Simulation summary

tetragonal Ta₂NiPtSi₂ in P4̄m2 was studied in LDA (remark: doubtful: it includes the strain energy of another functional's geometry), where its energy of mixing from TaPtSi and TaNiSi in the F-43m structure equals -7.499 meV/atom.